Computed values

* Pm-3m YZn(111) on Fm-3m CaF2(111): r²SCAN+rVV10 shortest interfacial contact distance 2.23 Å, interfacial dipole energy 0.610 eV
* a-Al2O3–Au interface: r2SCAN meta-GGA (remark: a learned potential made the glass) Φ_m,vac (separated metal slab) 5.14 eV, unrelaxed W_sep 0.398 J/m2
* Gd/ZnSe(001) Schottky junction: r2SCAN meta-GGA γ_int -3.16 J/m2
* Hg0.6875Zn0.3125Se0.0625Te0.9375/Hg0.5625Mg0.4375Te on CdTe(001): HSE06+SOC ΔE_c (Hg0.5625Mg0.4375Te relative to Hg0.6875Zn0.3125Se0.0625Te0.9375) 0.468 eV, ΔE_v (Hg0.6875Zn0.3125Se0.0625Te0.9375 relative to Hg0.5625Mg0.4375Te) 0.360 eV, calculated band gap of Hg0.6875Zn0.3125Se0.0625Te0.9375 0.140 eV, calculated band gap of Hg0.5625Mg0.4375Te 0.968 eV
* Pm-3m FeCo(110) on Pnma SrH2(100): r²SCAN+rVV10 (remark: this method failed a lab check: work of separation) W_sep 1.73 J/m2
* 1L-Sb2Te3 on a NbC(100) electrode: r²SCAN+rVV10 (remark: the sheet didn't stay whole) unrelaxed work of adhesion 0.663 J/m2, vertical distance between the monolayer and the surface 2.99 Å, contact work function 3.76 eV, vacuum level shift on adding the 2D layer 0.389 eV
* rhombohedral Ti3Ta5C4 (space group R3m, rhombohedral): r2SCAN meta-GGA calculated band gap E_g 0.00 eV
* ZrS2/WSi2N4 bilayer: r²SCAN+rVV10 (remark: unreliable, as it has next to no gap) E_b 16.8 meV/Å^2, vertical distance between the layers 3.29 Å, interface dipole potential step 0.121 eV
* TiGe2 on ZnS(110): r²SCAN with HSE06 band edges (remark: this method failed a lab check: a barrier's change between two contacts on one III–V crystal; this method failed a lab check: a barrier's change between two nitrides or other such compounds on Si or Ge) n-SBH 1.31 eV, p-SBH 2.05 eV
* Fd-3m LaPt2(100) on Fm-3m CaO(100): r²SCAN+rVV10 shortest interfacial contact distance 2.40 Å, interfacial dipole energy 2.22 eV
* WC/InGaAs2(001) Schottky junction: r2SCAN meta-GGA γ_int 2.66 J/m2
* tetragonal SnO2(110) covered by hexagonal AuSn(10-11): r²SCAN+rVV10 shortest interfacial contact distance 2.12 Å, interfacial dipole energy -1.60 eV
* P63/mmc MoTe2(0001) on R-3m Ba3Nb2O8(0001): r²SCAN+rVV10 with HSE06 band edges ΔE_v (MoTe2 relative to Ba3Nb2O8) 1.00 eV, ΔE_c (MoTe2 relative to Ba3Nb2O8) -3.98 eV
* cubic BaZrO3(100) covered by fcc Pd(100): r²SCAN+rVV10 shortest interfacial contact distance 2.17 Å, interfacial dipole energy 1.16 eV
* InAs–Al0.6875Ga0.3125As0.5625Sb0.4375 heterointerface on InP(001): HSE06+SOC ΔE_v (InAs relative to Al0.6875Ga0.3125As0.5625Sb0.4375) 0.0696 eV, calculated band gap of InAs 0.319 eV
* hexagonal C(0001) contact to rhombohedral CsGeI3(11-20): r²SCAN+rVV10 with HSE06 band edges (remark: this method failed a lab check: a barrier's change between two metals on one substrate) n-SBH 0.136 eV, p-SBH 0.932 eV
* cubic SrTiO3(100) covered by L12 Ni3Si(100): r²SCAN+rVV10 shortest interfacial contact distance 1.92 Å, interfacial dipole energy 0.807 eV
* cubic Ge(110) covered by C15 YPt2(110): r²SCAN+rVV10 (remark: this method failed a lab check: work of separation) W_sep 2.48 J/m2
* cubic Li2Se(111) with a rock-salt LiI(100) overlayer, coincidence cell 4: r²SCAN+rVV10 with HSE06 band edges ΔE_v (LiI relative to Li2Se) -1.13 eV, ΔE_c (LiI relative to Li2Se) 0.161 eV
* antifluorite Na2Te(111) covered by cubic CsBr(110), coincidence cell 3: r²SCAN+rVV10 W_sep 0.294 J/m2, shortest interfacial contact distance 2.82 Å, interfacial dipole energy -0.274 eV
* hexagonal Y5C2Te3 (space group P-6m2, hexagonal): r²SCAN+rVV10 bulk elastic modulus 88 GPa
* cubic Ge(100) covered by tetragonal V8N(100): r²SCAN+rVV10 shortest interfacial contact distance 2.42 Å, interfacial dipole energy -0.338 eV
* tetragonal Mg4Zn4TeSe5S2 (space group I-42m, tetragonal): r2SCAN meta-GGA in-plane strain for the best simple symmetry-conserving match to (001)-oriented GaAs 2.3 %
* Ni2Si/Si(100) Schottky junction: r2SCAN meta-GGA γ_int 1.13 J/m2